Calculated properties

We ran DFT (r2SCAN) on a neutral O vacancy in Ni2Th7O12 [I4/mmm] (O-rich) and found that its formation energy is 6.76 eV.

When V3Ni10Zn [C2/m] is calculated with DFT (r2SCAN), the net magnetic moment is 0.00 μB/atom.

We ran DFT (r2SCAN) on a (010) slab of wurtz-stannite Ag2CdGeS4 and found that its ionization energy is 5.70 eV.

When SrMgCdP2 [#14] is calculated with HSE06 with spin-orbit coupling, the excess of the least direct gap over the band gap by HSE06 with spin-orbit coupling is 0.00 eV and the narrowing of HSE06's band gap by spin-orbit coupling is 0.01 eV.

When a (103) slab of LaBe2Ge2 [#139] is calculated with DFT (r2SCAN) (remark: on (103), C next to Be, H to Be and Ge), the barrier to splitting gaseous CH4 in r2SCAN is 1.38 eV, the barrier to splitting adsorbed CH4 in r2SCAN is 1.56 eV and the transition-state energy for splitting CH4 in r2SCAN is 1.38 eV.

We ran DFT (r2SCAN) on a (210) slab of CaFe4Pt2 [#136] and found that its surface energy is 1.60 J/m2.

When BaO [#194] is calculated with r²SCAN, without spin-orbit coupling, over all directions, the mean electron effective mass is 0.63 m_e. In experiments on BaO (phase not stated), the electron mass is 0.59 m_e (600 K, Hall mobility).

When Sr7Zr(BO3)6 [#148] is calculated with DD-r²SCANH with spin-orbit coupling, the excess of the least direct gap over the band gap by DD-r2SCANH is 0.03 eV.